DFT results

Calculations on a two-dimensional crystal of monoclinic ordered GaSe0.5S0.5 [Cm] (4 ML) with r2SCAN+D3(BJ) (remark: doubtful) yield a conduction band minimum below the vacuum level of 3.6 eV.

With HSE06@PBE, we obtain for a Hf dopant on a Zr site (Hf_{Zr}) in trigonal ZrCaO3 [P3m1] (ε_biaxial = +2%, strain plane (0001) in the ordered-cell basis, doping level 1/6) a theoretical width of the largest electronic gap close to E_F of 5.474 eV and a theoretical ε(lowest unoccupied) − ε(highest occupied) of 5.474 eV.

With rev-vdW-DF2, we obtain for monoclinic I3ClF12 [Cm] (remark: doubtful) an electron band mass of 2.72 mₑ.

Calculations on cubic B4As3N [P-43m] with PBEsol yield a v_t (polycrystal) of 5.381 km/s and a Debye characteristic temperature from elastic data of 781.8 K.